DFT results

Rh deposition on an Rh(211) substrate by thermal ALD with sequential exposures to Rh(C5H7O2)(CO)2 and NH3, doses: 10 Pa for 2 s then 100 Pa for 10 s, with 5 s purges, acac: acetylacetonate
functional: a mean-field microkinetic model on optB88-vdW//rev-vdW-DF2 (worse than guessing on published processes)
remark: this model missed its lab check; every site acts as a step edge in the model; the precursor already loosens a ligand as it lands; the model has no sink for the precursor's carbon, so any that stays limits growth; saturation is unsure, as dense layers rebuild the surface; no growth of Rh, with solid C favoured; that may be false, as this functional puts deposition too far uphill
net Rh growth per cycle at 100 °C: 0.00 atoms/nm²
net Rh growth per cycle at 200 °C: 0.063 atoms/nm²

thermal atomic layer deposition of RhSi from Rh(CH2CHCH2)(CO)2 and then SiH3CH3 on the silicon-terminated RhSi(011) surface (MnP structure, b < a < c), doses: 10 Pa for 2 s then 100 Pa for 10 s, with 5 s purges
functional: a mean-field microkinetic model on rev-vdW-DF2 (worse than guessing on published processes)
remark: this model missed its lab check; growth from the precursor alone may be false; the model has no sink for the precursor's carbon, so any that stays limits growth; self-limited growth, with solid C favoured
net Rh growth per cycle at 200 °C: 0.50 atoms/nm²
net Si growth per cycle at 200 °C: 0.65 atoms/nm²